compound & space group & method & enthalpy of formation [eV per atom] \\
\hline
As4 Li3 O12 & C2/m, No. 12 & r²SCAN & -1.39 \\